Computed values

β-Si3N4(10-10) with 4.5 NH2 and 4.5 NH per nm², reaction N-H* + HfCl4 → N-HfCl3* + HCl (first ligand exchange), 1.32 nm² cell by ωB97M-V//r2SCAN+rVV10 (remark: r2SCAN+rVV10 missed its lab check on barriers) -> E<sub>a</sub> from the adsorbed state 0.61 eV, transition state energy with respect to the isolated reactants -1.66 eV, energy barrier of the reverse surface reaction, from adsorbed products 0.35 eV, effective energy barrier including the desorption step (largest climb from any state to any later state) 1.63 eV
Si(100)-(2×1) passivated with one H per dimer atom (two per dimer), etch step (*Si)2(*SiH)SiH + NH3(g) → (*Si)2SiH(NH2) + *SiH2 (NH3 breaking the Si-Si dimer bond), 1.18 nm² supercell by ωB97M-V//r2SCAN+rVV10 (remark: r2SCAN+rVV10 missed its lab check on barriers) -> E<sub>a</sub> from the adsorbed state 1.07 eV, TS energy relative to separated reactants 0.81 eV, E<sub>a</sub>,rev 1.28 eV, effective barrier, defined as the largest rise from any state to a later state 1.07 eV
amorphous SiO2 with 4.1 OH per nm², etch step (*O)2SiF2 + HF(g) + H2O(g) → (*O)SiF3 + *OH + H2O(g) (HF breaking the Si-O back bond, with H2O as the proton's relay; once the site has reacted with 1 HF), at a site where one Si atom starts bonded to F at 1.57, F at 1.57, O at 1.61, O at 1.61 Å, 1.45 nm² cell by rev-vdW-DF2//r2SCAN+rVV10 (remark: r2SCAN+rVV10 missed its lab check on barriers; one patch of a glass that a learned potential made; one site of one small amorphous model; the surface is metastable, as it has a lower form) -> E<sub>a</sub> from the adsorbed state 0.84 eV, TS energy relative to separated reactants -0.45 eV, transition-state energy relative to the adsorbed products 0.83 eV
H-terminated Si<sub>0.5</sub>Ge<sub>0.5</sub>(100)-(2×1) with one H per dimer atom, etch step (*Si)2(*SiH)Ge(OH) + H2O(g) + H2O(g) → (*Si)(*SiH)Ge(OH)2 + *SiH + H2O(g) (H2O breaking the Ge-Si back bond, with a second H2O as the proton's relay), cleavage of the 2.41 Å bond of the Ge initially coordinated by O at 1.81 Å and Si at 2.40, 2.41 and 2.46 Å, cell area 1.22 nm² by RPBE//r2SCAN+rVV10 (remark: r2SCAN+rVV10 missed its lab check on barriers; one random arrangement of the alloy) -> E<sub>a</sub> (from the adsorbed state) 2.09 eV, barrier height relative to the separated reactants 2.02 eV, backward activation energy E<sub>a</sub>,b (adsorbed products as reference) 1.26 eV
clean (100)-oriented TiN surface, reaction SiMe2(NMe2)2 → SiMe2(NMe2)* + NMe2* (SiMe2(NMe2)2 = bis(dimethylamino)dimethylsilane), surface cell area 1.16 nm² by RPBE//r2SCAN+rVV10 (remark: r2SCAN+rVV10 missed its lab check on barriers) -> activation barrier relative to the adsorbed state 1.25 eV, TS energy relative to separated reactants 2.15 eV
amorphous Al<sub>2</sub>O<sub>3</sub> with 7.2 OH/nm², reaction W(CO)6 → W(CO)5* + CO, surface cell area 1.11 nm² by r2SCAN+rVV10 (remark: this method missed its lab check on barriers; includes a surface proton's move; one patch of a glass that a learned potential made; other bonds change too; the slab has a lower form) -> activation barrier relative to the adsorbed state 1.35 eV
hydroxylated m-ZrO<sub>2</sub>(-111) slab carrying 4.5 bridging OH per nm², reaction C4H9O2* + H* → C4H10O2 at a full inhibitor layer of butanal (bound by butanal + H* → C4H9O*; 3.0 per nm²), surface cell area 1.33 nm² by r2SCAN+rVV10 (remark: this method missed its lab check on layers' densities and losses; the reference surface relaxed to a lower form) -> E<sub>a</sub> 0.99 eV, reaction energy with products adsorbed 0.76 eV, reaction energy with products at infinite separation 2.60 eV, reaction energy for desorption of the gaseous product 1.84 eV
amorphous HfO<sub>2</sub> with 6.7 OH/nm², reaction O-H* + Hf(OtBu)4 → O-Hf(OtBu)3* + tBuOH (Hf(OtBu)4 = tetrakis(tert-butoxo)hafnium) at a full inhibitor layer of ethanol (bound by EtOH + OH* → C2H5O* + H2O; 5.9 per nm²), surface cell area 1.19 nm² by ωB97M-V//r2SCAN+rVV10 (remark: not checked against measurements; a lower path may exist; crowded by its periodic images; from a constrained structure, not a true saddle; one patch of a glass that a learned potential made) -> activation barrier relative to the adsorbed state 5.27 eV